Task: estimate the r²SCAN result for ZrAu2Zn3 in P6/mmm.
Answer: elastic constant C11 220 GPa, elastic constant C12 101 GPa, elastic constant C13 86.4 GPa, elastic constant C33 244 GPa and elastic constant C44 49.0 GPa

Q: What does r²SCAN give for La3Mg2Ni4 in C2/m?
A: The elastic constant C44 is 26.5 GPa, the elastic constant C55 is 27.7 GPa, the elastic constant C66 is 17.6 GPa, the elastic constant C15 is -3.0 GPa, the elastic constant C25 is -2.8 GPa and the elastic constant C35 is 3.1 GPa.